Calculated properties

formula, space group, system, method, remark, result
CsBe4P3, P4/mmm, -, LDA, -, hole mass (harmonic mean over directions) 0.277 m_e
LiKMoO4, I-4, -, BEEF-vdW, -, lowest optical phonon at the zone centre (negative if imaginary) 72.17 cm⁻¹
Ba2Ag, Amm2, -, PBEsol, without LO-TO splitting, highest zone-center phonon 98 cm⁻¹
NbPt2Cu, P4/mmm, -, PBEsol, -, lowest optical phonon at the zone centre (negative if imaginary) 74.60 cm⁻¹
Hf4Ru, I4/m, -, LDA, -, calculated band gap 0.00 eV
L12 Pd3Cu, -, -, PBEsol, -, volume 13.8 Å³ per atom
ScTi, P-3m1, 4 + 4 superlattice, PBEsol, -, density of states within about 0.4 eV of the Fermi level 1.457 states/eV per atom; spin polarisation near the Fermi level -0.84 %; largest spin moment on one atom 0.302 μB
HfTaSi2CGe3, Cm, -, MACE-MPA-0 (machine-learned potential), -, shear modulus (Hill average) 21.27 GPa; Young's modulus (Hill average) 58.78 GPa; Poisson's ratio (Hill average) 0.382; longitudinal speed of sound in a polycrystal 3.879 km/s; transverse speed of sound in a polycrystal 1.695 km/s; elastic Debye temperature 217.0 K